| Crystal | Case | Functional | Remark | Result |
|---|---|---|---|---|
| α-cristobalite SiO2(101) with 4.9 Si-H per nm² | etch step (*O)3SiH + HF(g) + NH3(g) → (*O)2SiHF + *OH + NH3(g) (HF breaking the Si-O back bond, with NH3 as the proton's relay), 1.63 nm² cell | rev-vdW-DF2//r²SCAN+rVV10 | r2SCAN+rVV10 missed its lab check on barriers; a higher saddle may lie on the way; the saddle covers only a later part of the step; the saddle covers only part of the step | reverse activation energy relative to the adsorbed products 0.05 eV |
| Si(100)(2×1)-Cl, one Cl atop each dimer atom | etch step (*Si)2(*SiCl)Si• + IF5(g) → (*Si)2(*SiCl)SiF + IF4(g) (the dangling bond taking F from IF5), 1.18 nm² cell | HSE06-D3(BJ)//r²SCAN+rVV10 with a CCSD(T) cluster correction | this method missed its lab check on barriers; its electronic state is in doubt; semilocal DFT tends to lower or remove radicals' barriers | reverse activation energy from the adsorbed products 2.24 eV; overall activation energy with desorption included, taken as the largest climb from any state to a later one 0.54 eV |